First-principles data

1. foordite (SnNb2O6): r2SCAN (on a learned potential's structures, which DFT didn't relax again where its forces were small, with any size correction from that potential's own relaxations) diffusion barrier of oxygen vacancies along the easiest route 0.87 eV
2. La3Al5O12 garnet, ion: O, by: vacancy, directions: 1: r2SCAN (on a learned potential's structures, which DFT didn't relax again where its forces were small, with any size correction from that potential's own relaxations) diffusion barrier of oxygen vacancies along the easiest route 1.27 eV
3. LiLa4AlO8 [Cmmm]: r2SCAN (on a learned potential's structures, which DFT didn't relax again where its forces were small, with any size correction from that potential's own relaxations) diffusion barrier of oxygen vacancies along the easiest route 0.81 eV
4. double perovskite Ba2MnMoO6: r2SCAN (on a learned potential's structures, which DFT didn't relax again where its forces were small, with any size correction from that potential's own relaxations) diffusion barrier of oxygen vacancies along the easiest route 1.18 eV
5. wolframite NiWO4: r2SCAN+U (on a learned potential's structures, which DFT didn't relax again where its forces were small, with any size correction from that potential's own relaxations) (remark: here with no correction for the supercell's size) diffusion barrier of oxygen vacancies along the easiest route 1.30 eV
6. ZnMnGe2O6 [R3], ion: O, by: vacancy, directions: 1: r2SCAN (on a learned potential's structures, which DFT didn't relax again where its forces were small, with any size correction from that potential's own relaxations) diffusion barrier of oxygen vacancies along the easiest route 0.96 eV
7. Ba3Sn2O7 [I4/mmm]: r2SCAN (on a learned potential's structures, which DFT didn't relax again where its forces were small, with any size correction from that potential's own relaxations) diffusion barrier of oxygen vacancies along the easiest route 0.81 eV